Calculated properties

GeSi2O6 (C2), +0.75% uniaxial strain along [001] by PBE → conduction-band effective mass 0.54 m_0
ordered Sn0.75Ge0.25O2 (#3) by PBEsol → conduction-band effective mass 0.18 m_0
Mg2SnS3 (#71) by PBE → conduction-band effective mass 0.39 m_0
ordered Ga0.6Al0.4P0.8As0.2 (#8), +3% uniaxial strain along [001] by LDA (remark: doubtful) → conduction-band effective mass 0.35 m_0